Computed values

When MgYPt2 (P4/mmm) is calculated with r2SCAN meta-GGA (remark: doubtful: it relaxed to a cell whose proportions differ from the given one's by over 8%), the formation energy from the elements is -1.10 eV per atom.
We ran optPBE-vdW on YTe2 (P4/nmm) (remark: doubtful: it includes the strain energy of another functional's geometry) and found that its formation energy from the elements is -1.20 eV per atom.
When ordered Rb2.5K0.5MoSe4 (P-42m) is calculated with r2SCAN meta-GGA, the formation energy from the elements is -1.05 eV per atom.
When PdNiSn4 (P4/mmm) is calculated with HSE06 hybrid DFT (remark: doubtful: it includes the strain energy of another functional's geometry), the formation energy from the elements is -0.31 eV per atom.
We ran r2SCAN+D3(BJ) on a freestanding sheet of Ta2CSeTe (P3m1) (1 monolayer) and found that its formation energy from the elements is -0.68 eV per atom.
When CSi7 (C2/m) is calculated with PET-OMat-S (machine-learned potential) (remark: doubtful: a label or description may not fit the structure that was computed), the formation energy from the elements is 0.84 eV per atom.
When YScIrZn (F-43m) is calculated with DFT (PBEsol), the formation energy from the elements is -0.61 eV per atom.
When rock-salt SrPo is calculated with DFT (PBEsol), the formation energy from the elements is -1.48 eV per atom.
When BiSnO2Br (Fmm2) is calculated with DFT (PBEsol), the formation energy from the elements is -1.30 eV per atom.
When BaSrCu2Si2 (P-3m1) is calculated with r2SCAN meta-GGA, the formation energy from the elements is -0.34 eV per atom.
When Ba8Cu3Au3Zn2 (Fmm2) is calculated with AM05 (remark: doubtful: it includes the strain energy of another functional's geometry), the formation energy from the elements is -0.18 eV per atom.
When Cu10Sn3 (P63/m) is calculated with r2SCAN+rVV10, the formation energy from the elements is 0.01 eV per atom.
We ran r2SCAN meta-GGA on BaPbF6 (R-3) and found that its formation energy from the elements is -2.97 eV per atom.
We ran DFT (PBEsol) on Cr2CoGe (F-43m) (remark: doubtful) and found that its formation energy from the elements is -0.03 eV per atom.
When Sc2NbB6 (P6/mmm) is calculated with RPA@r2SCAN, the formation energy from the elements is -0.93 eV per atom.
When W2Ru2Cu3Ni (Fmmm) is calculated with HSE06 hybrid DFT, the formation energy from the elements is 0.28 eV per atom.
When ordered In0.2Ga0.8P0.2As0.8 (R3m) is calculated with PET-OMat-S+D3(BJ) (machine-learned potential), the formation energy from the elements is -0.26 eV per atom.
We ran PET-OMAD-S (machine-learned potential) on Cs2PdS2 (Cmc21) and found that its formation energy from the elements is -0.93 eV per atom.
We ran SCAN+rVV10 on a freestanding sheet of ordered HfS1.25Se0.25Te0.5 (Pm) (1 monolayer) (remark: doubtful: it includes the strain energy of another functional's geometry) and found that its formation energy from the elements is -1.47 eV per atom.
When Mg3PdGa2Al3 (P-62m) is calculated with DFT (PBEsol), the formation energy from the elements is -0.32 eV per atom.
When Ba6PtAs2 (C2/m) is calculated with PET-MAD-S 1.6 (machine-learned potential), the formation energy from the elements is -0.99 eV per atom.
We ran HSE06 hybrid DFT on La8P3NS3 (R-3m) (remark: doubtful: it includes the strain energy of another functional's geometry) and found that its formation energy from the elements is -1.85 eV per atom.
We ran DFT (PBEsol) on Zr3Ti2Pt (Cmmm) and found that its formation energy from the elements is -0.34 eV per atom.
We ran DFT (PBEsol) on SrPtIn (P-62m) and found that its formation energy from the elements is -0.74 eV per atom.
When Hf2TiN2 (C2/m) is calculated with DFT-LDA (remark: doubtful: it includes the strain energy of another functional's geometry), the formation energy from the elements is -1.79 eV per atom.
We ran r2SCAN+D3(BJ) on CaAg2ZnF8 (C2/m) and found that its formation energy from the elements is -2.28 eV per atom.
We ran r2SCAN meta-GGA on ScCoH3 (Cmcm) and found that its formation energy from the elements is -0.49 eV per atom.
We ran HSE06 hybrid DFT on MgTiZn2 (Fm-3m) (remark: doubtful: it includes the strain energy of another functional's geometry) and found that its formation energy from the elements is -0.05 eV per atom.
We ran r2SCAN meta-GGA on CaCoNiGe2 (I-4m2) and found that its formation energy from the elements is -0.49 eV per atom.
We ran r2SCAN meta-GGA on Ni2Ag2In5Bi (P3m1) and found that its formation energy from the elements is 0.00 eV per atom.
When Ta2Nb3VGe4 (Amm2) is calculated with DFT (PBEsol), the formation energy from the elements is -0.42 eV per atom.
We ran DFT (PBEsol) on LaY3Ag4O4 (I4mm) and found that its formation energy from the elements is -2.07 eV per atom.